Simulation summary

Formula; Symmetry; System; Functional; Result
4H-SiC; P63mc; S on C's site next to Ti on Si's site, 4H polytype, charge 0, spin 1, on the quasi-cubic site of C and the quasi-cubic site of Si, about C3v symmetry, nucleus: C with 4 Si at 1.86 to 1.89 Å, 5.31 Å from the atom with the most spin, mean of 3 alike; PBEsol on HSE06 geometries; "A_iso(¹³C) 4.76 MHz; b(¹³C) (where A∥ = a + 2b) 0.40 MHz; integrated spin magnetization in the atom's Voronoi volume 0.010 electrons"
carbon; Fd-3m; Ni on a lattice site, charge -1, spin 3/2, about Td symmetry, nucleus: C with 4 C at 1.52 to 1.54 Å, 5.05 Å from the atom with the most spin, mean of 12 alike; HSE06 hybrid DFT; "A_iso(¹³C) 1.13 MHz; b(¹³C) (where A∥ = a + 2b) 0.29 MHz; integrated spin magnetization in the atom's Voronoi volume 0.004 electrons; l = 0 projected spin population in the atom's PAW sphere 0.001 electrons; PAW-sphere p spin population of the atom 0.002 electrons"